{"formula": "Fe₇Ge₃", "sg": "C2/m, #12", "xc": "r2SCAN", "average Fe Bader charge [e]": 0.19, "average Ge Bader charge [e]": -0.45}